Formula; Symmetry; System; Theory; Remark; Result
ordered Sc0.75In0.25N; Pm-3m; -1.6% biaxial strain in the (001) plane; DFT-PBE; doubtful; static dielectric constant 73.3
ordered BaSe0.75S0.25; Pm-3m; -; DFT (LDA); -; bulk modulus 46 GPa
PdPt2NiSi2; R-3m; -; DFT-PBE; -; density of states within about 0.2 eV of the Fermi level 0.485 states/eV per atom
InAl2P3; P3m1; at 2 GPa; DFT-HSE06; -; calculated band gap 1.94 eV